First-principles data

BiSb₃S₆, 2D slab by LDA → conduction band minimum below the vacuum level 5.38 eV
ZrPtSe4, sheet by BLYP → conduction band minimum below the vacuum level 4.72 eV
SnCdTe₂, 2D slab by vdW-DF-cx (remark: doubtful) → conduction band minimum below the vacuum level 4.05 eV
ScSb₃Se₂Te₄, 2D slab, +2.4% uniaxial strain in its plane, at right angles to a shortest lattice vector by GGA-PBEsol (remark: doubtful) → conduction band minimum below the vacuum level 4.24 eV
Bi2Te3, sheet, +2.25% biaxial strain in its plane by LDA → conduction band minimum below the vacuum level 4.95 eV
PbSnCl4, sheet, +2% uniaxial strain along a shortest lattice vector by HSE06@PBE → conduction band minimum below the vacuum level 4.13 eV
Ga₂S₃, 2D slab by SCAN → conduction band minimum below the vacuum level 6.09 eV
PbO, 2D slab, +1.5% uniaxial strain in its plane, at right angles to a shortest lattice vector by GGA-PBE → conduction band minimum below the vacuum level 2.05 eV